DFT results

Within r2SCAN+rVV10, rhombohedral NaLaSe2 (R-3m) is found to have an electron effective mass mn* (density of states) of 1.5 mₑ, a NC (300 K) of 4.4e+19 per cm³, an E_CB2 − E_CB1 of 1.06 eV, a hole effective mass of 1.4 mₑ, a hole density-of-states effective mass of 4.1 mₑ and an effective density of states in the valence band at 300 K of 2.1e+20 per cm³.
Within r2SCAN+U, tetragonal CuCoFeF6 (P42nm) is found to have an electron effective mass mn* (density of states) of 5.3 mₑ, a NC (300 K) of 3e+20 per cm³, an energy of the next same-spin conduction band above the lowest conduction band of 0.00 eV, a separation between the spin-up and spin-down conduction band minima of 2.40 eV, a hole effective mass of 11 mₑ and a hole density-of-states effective mass of 12 mₑ.